r2SCAN on HSE06 geometries predicts that Cr at the Zr position (CrZr) in monoclinic zirconium oxide [P2_1/c] (charge -1, spin 3/2, about C1 symmetry, nucleus: Cr with 6 O at 1.93 to 2.23 Å, part of the defect and with the most spin) has a net spin on the atom (in its Voronoi cell) of 2.846 electrons.